amorphous In-Ga oxide (In:Ga = 2:1), O atom (neighbours In at 2.09 Å (which has 5 O), In at 2.11 Å (6 O), In at 2.28 Å (6 O), In at 2.46 Å (6 O)), defect-free, quenched sample 6, 1 eV broadening, energy scale calibrated to ZnO's measured peak / r2SCAN with half a core hole (remark: such values missed their lab check; a learned potential made the glass) / onset energy of the oxygen K-edge NEXAFS spectrum at the 0.25 Mb level 531.37 eV / O K-edge absorption centroid position in the 528–548 eV window 538.57 eV / 1st peak energy in O K-XANES (of 4 peaks) 533.2 eV / energy of the 2nd of 4 peaks in the O K-edge XANES 538.2 eV / position of the 3rd of 4 oxygen K-edge X-ray absorption peaks 540.3 eV / energy position of peak 4 of 4 in the O K-edge X-ray absorption near-edge structure 546.0 eV
Mo(111) with one Mo atom 0.7 Å below the surface replaced by Sb, optimized geometry has Sb off its nominal site / BEEF-vdW on rescaled rev-vdW-DF2 geometries (remark: the same calculation in rev-vdW-DF2 missed its lab check on pure metals) / substitution energy of Sb for Mo (Sb referenced to gas-phase SbH₃ minus 3/2 H₂, Mo to solid Mo) -2.00 eV / segregation energy relative to the equivalent site 5.2 Å below the surface (negative if this site is favored) -1.77 eV